Calculated properties

When monoclinic Cu2ZnGeSe2S2 (C2) is calculated with DFT-PBEsol, the E_f is -0.41 eV atom⁻¹.
When tetragonal Ru2Cu (I4/mmm) is calculated with DFT-HSE06, the E_f is 0.24 eV atom⁻¹.
We ran r2SCAN+SOC on rhombohedral Mg3GeN3 (R-3) and found that its E_f is -0.68 eV atom⁻¹.
We ran DFT-PBEsol on monoclinic Tl2HSBr (P21/m) and found that its E_f is -0.50 eV atom⁻¹.
When orthorhombic Ag2Al (Cmc21) is calculated with DFT-HSE06, the E_f is -0.04 eV atom⁻¹.
When tetragonal TiZrCrRu (P4mm) is calculated with RPA@PBEsol (remark: doubtful: it includes the strain energy of another functional's geometry), the E_f is -0.26 eV atom⁻¹.
When orthorhombic AlGa2B2P5 (Imm2) is calculated with DFT-r2SCAN, the E_f is -0.37 eV atom⁻¹.
We ran DFT-PBEsol on Hf2SnAs3 (P-4m2) and found that its E_f is -0.64 eV atom⁻¹.
We ran rVV10 on monoclinic In2Te2BrI (Cm) and found that its E_f is -0.58 eV atom⁻¹.
We ran DFT-HSE06 on tetragonal AgAsN2 (I-42d) and found that its E_f is 0.57 eV atom⁻¹.
We ran optB86b-vdW on TaPd5 (C2/m) (remark: doubtful: it includes the strain energy of another functional's geometry) and found that its E_f is -0.40 eV atom⁻¹.
When tetragonal NbCoPtSi2 (I-4m2) is calculated with RPA@PBEsol (remark: doubtful: it includes the strain energy of another functional's geometry), the E_f is -0.45 eV atom⁻¹.
When rhombohedral In3Al2P2Bi3 (R3m) is calculated with GAM, the E_f is 0.34 eV atom⁻¹.
We ran PET-MAD-S 1.6 (machine-learned potential) on tetragonal Ag2ScInS4 (I-4) and found that its E_f is -0.95 eV atom⁻¹.
When cubic Co3Si (Fm-3m) is calculated with optB88-vdW, the E_f is -0.20 eV atom⁻¹.
When tetragonal CaTi2Pt2 (I4/mmm) is calculated with DFT-HSE06, the E_f is -0.88 eV atom⁻¹.
When trigonal CsTlZrF6 (P312) is calculated with AM05 (remark: doubtful: it includes the strain energy of another functional's geometry), the E_f is -3.12 eV atom⁻¹.
When tetragonal YTi2Ga4 (I4/mmm) is calculated with PET-OMAD-S (machine-learned potential), the E_f is -0.60 eV atom⁻¹.
When Ag2CdSiSe2Te2 (C2) is calculated with DFT-r2SCAN, the E_f is -0.32 eV atom⁻¹.
We ran rMS-RPBEl on orthorhombic In2Au4SbBi (Fmmm) (remark: doubtful: it includes the strain energy of another functional's geometry) and found that its E_f is -0.11 eV atom⁻¹.
We ran r2SCAN+SOC on SrLaAg2Sb2 (P-3m1) and found that its E_f is -0.87 eV atom⁻¹.
We ran RPA@r2SCAN on hexagonal TeAsCl (P63mc) and found that its E_f is -0.34 eV atom⁻¹.
We ran optB88-vdW on tetragonal Ti2NbIr (P42/mmc) (remark: doubtful: it includes the strain energy of another functional's geometry) and found that its E_f is -0.57 eV atom⁻¹.
When tetragonal SnBiO2Cl (I4mm) is calculated with rev-vdW-DF2, the E_f is -1.47 eV atom⁻¹.